With HSE06 on r²SCAN geometries, we obtain for an In atom (neighbours O at 2.05, 2.06, 2.10 and 2.11 Å; H at 2.43 Å; nearest metal Zn at 3.18 Å; 2.43 Å from the defect) at interstitial H (charge 0; as H on metal; nearest metals Zn at 1.7 Å, In at 2.4 Å, Zn at 2.7 Å, Zn at 3.0 Å and Zn at 3.8 Å) in a-InGaZnO₄ (low density, 5.53 g/cc) (remark: a learned potential made the glass; the structure isn't a minimum in HSE06; this form is never the stable one in HSE06) a net s spin on the atom (in its PAW sphere) of -0.005 electrons, a net p spin on the atom (in its PAW sphere) of -0.006 electrons and a net d spin on the atom (in its PAW sphere) of 0.001 electrons.